Calculated properties

Within r2SCAN, FrCsIn₂S₄ (C2) is found to have a mean electron mass of 0.33 electron masses.